Simulation summary

Ti2SiN (space group P6_3/mmc) by r2SCAN => total magnetic moment per atom 0.0 Bohr magnetons per atom